First-principles data

DFT (LDA) gives MgCdCu2 [I4/mmm, #139] (at the lattice parameters of MgAgCu2) a density of states N(E) averaged over approximately E_F ± 0.2 eV of 0.286 states/eV per atom and an avg. Fermi velocity v_F of 10.72 10⁵ m/s.